Calculated properties

Q: What does DFT-r2SCAN give for Fe12PtPd3 (Im-3m)?
A: The density of states within about 0.4 eV of the Fermi level is 0.876 states/eV per atom, the spin polarisation near the Fermi level is -73.13 % and the largest spin moment on one atom is 3.083 μB.

Task: estimate the r2SCAN-L result for C13 F2 Hf3 Mo3 Zr9 (P1) (well-separated dopants).
Answer: density of states within about 0.4 eV of the Fermi level 0.267 states/eV per atom

Task: estimate the OFR2 result for Pb substituting for Ir in Mo3Ir (Pm-3n) (6.25% Pb).
Answer: density of states within about 0.4 eV of the Fermi level 1.095 states/eV per atom

Q: What does r2SCAN+SOC give for a substitutional Ga impurity at the Al site (Ga_Al) (site 2 of 4) in Al8 Hf3 Sc1 (Cm) (substitution level 1/24)?
A: The density of states within about 0.4 eV of the Fermi level is 0.329 states/eV per atom.

Q: What does DFT-HSE06 give for Ga1 Si2 Ta5 (Fmmm)?
A: The density of states within about 0.4 eV of the Fermi level is 0.203 states/eV per atom.

Q: What does DFT-HSE06 give for Ca3Pt6PdB2 (C2/m)?
A: The density of states within about 0.4 eV of the Fermi level is 0.187 states/eV per atom.

Q: What does DFT-HSE06 give for Pd2 W1 (I4/mmm)?
A: The density of states within about 0.4 eV of the Fermi level is 0.538 states/eV per atom.

Task: estimate the TASK result for Cr3 Fe2 Mg1 O8 (R3m).
Answer: density of states within about 0.4 eV of the Fermi level 0.434 states/eV per atom, spin polarisation near the Fermi level -2.03 % and largest spin moment on one atom 4.054 μB